Calculations on Mg₄CdZnO₆ (Pm, No. 6) with mBEEF yield a formation energy referenced to the P-4m2 phases of Mg₅ZnO₆ and Cd₅ZnO₆ of 15.59 meV atom⁻¹.